formula & space group & system & method & remark & result \\
\hline
intermetallic Mo$_{16}$AgAu & C2/m & +1.6% [100] uniaxial strain & DFT (PBEsol) & - & volume 15.6 Å³ per atom \\
LaCsSTe & R3m & -2.4% (0001) biaxial strain & DFT (PBEsol) & - & energy relative to the unstrained cell 8.833 meV/atom; mean in-plane stress, positive in tension -1.569 GPa \\
hafnium palladium bismuth antimonide (Hf$_4$Pd$_4$BiSb$_3$) & Fmm2 & fixed Hf$_4$Ni$_4$BiSb$_3$ cell & DFT-LDA & - & density of states within about 0.4 eV of the Fermi level 0.653 states/eV per atom \\
monoclinic TaBiBa$_2$O$_6$ & - & +1.5% axial strain along [001] at fixed cross-section & r2SCAN meta-GGA & - & median energy of the optical transitions 6.928 eV; energy relative to the unstrained cell 2.296 meV/atom; uniaxial stress, positive in tension 3.469 GPa \\
intermetallic WNi$_4$Al$_3$ & I4/mmm & - & DFT (PBEsol) & - & elastic constant C33 261.9 GPa; elastic constant C44 101.1 GPa; Poisson's ratio (Hill average) 0.357; longitudinal speed of sound in a polycrystal 5.621 km/s; transverse speed of sound in a polycrystal 2.648 km/s; elastic Debye temperature 384.7 K \\
LaRu2GeSi & I4mm & - & PBEsol+SOC & - & density of states within about 0.2 eV of the Fermi level 0.456 states/eV per atom \\
RbY2TlSe4 & P-6m2 & - & r2SCAN meta-GGA & - & formation energy -1.83 eV per atom \\
α-O & C2/m & +1% uniaxial strain along [010] & DFT-LDA & doubtful: a reported test of magnetic order or of stability may not show what is said of it & net magnetic moment 1.00 μB per atom \\
GeSb2Te4 & R3m & +0.75% shear strain between [1-100] and [0001] & rev-vdW-DF2 & - & energy relative to the unstrained cell 0.073 meV/atom; shear stress 0.094 GPa \\
Ta2Pd3Au4 & C2/m & - & PET-MAD-S 1.6 (machine-learned potential) & - & bulk modulus 177 GPa \\
AlTeS & P2$_1$/c & - & DFT (PBEsol) & - & formation energy -0.65 eV per atom \\
intermetallic OsRhPtNi & Pmmm & - & r2SCAN meta-GGA & - & density of states within about 0.2 eV of the Fermi level 1.360 states/eV per atom; mean Fermi velocity 3.346 10⁵ m/s \\
PdGa2Br4Cl2 & I4/mmm & - & PBEsol+DMFT & - & largest lasting moment of a d shell in the paramagnet 0.019 μB; largest instantaneous moment of a d shell 1.021 μB \\
Hg$_3$Cd$_4$S$_6$Se & R3m & - & r2SCAN meta-GGA & - & lattice constant a 4.204 Å; lattice constant c 71.98 Å; density 5.981 g/cm³; mean distance to the nearest neighbour 2.561 Å \\
Bi$_4$As$_2$Se$_3$ & P$\bar{3}$m1 & -1.5% [1$\bar{1}$00] uniaxial strain & r²SCANh & - & theoretical smallest direct gap 0.936 eV \\
SnAs4Se7 & P-3m1 & -1.2% uniaxial strain along [11-20] & rev-vdW-DF2 & - & energy relative to the unstrained cell 0.859 meV/atom; uniaxial stress, positive in tension -0.955 GPa \\
TlInSe & C2/m & +1% biaxial strain in the (001) plane & r2SCAN meta-GGA & - & volume 30.6 Å³ per atom \\
intermetallic SrNiCuAu & Pm & -0.5% (100) biaxial strain & r2SCAN meta-GGA & - & volume 20.8 Å³ per atom \\
In$_5$As$_3$S$_3$ & Pmm2 & +1.2% (010) biaxial strain & HSE06 hybrid DFT & - & theoretical band gap 1.05 eV \\
AlAuSiSe$_4$ & I$\bar{4}$ & - & SCAN & - & formation energy -0.53 eV per atom \\
LiBSe$_2$ & I$\bar{4}$2d & -0.5% [001] uniaxial strain & HSE06 hybrid DFT & - & volume 17.5 Å³ per atom \\
palladium lead fluoride (PdPbF$_6$) & R$\bar{3}$m & - & DFT (PBEsol) & - & bulk modulus 65 GPa \\
intermetallic FePdNi & Ama2 & - & EAM (force field) & doubtful: it relaxed to a cell whose proportions differ from the given one's by over 8% & lowest optical phonon at the zone centre (negative if imaginary) 54.47 cm⁻¹ \\
magnesium cadmium mercury sulfide (MgCdHg$_2$S$_4$) & R3m & - & DFT (PBEsol) & - & formation energy -0.59 eV per atom \\